Simulation summary

tetragonal Cd₂S₄SeZn₃(100) surface in I4̄m2, tetragonal, 3.9 Å thick layer by N12 → E_vac − E_VBM 5.70 eV
tetragonal AuBr₄Cs₅(001) surface in I4/mmm, tetragonal, 18.0 Å thick layer by DFT-HSE06 → surface energy σ 0.08 J/m^2
RuSe2 in Pa-3, neutral Se vacancy, 24-atom cell, Se-rich by PET-OMat-S (machine-learned potential) → E_form 3.26 eV
Ti3WIr2, (110) film, about 9 Å thick ({110} on the underlying cubic axes) by HSE03 → E_vac − EF 4.52 eV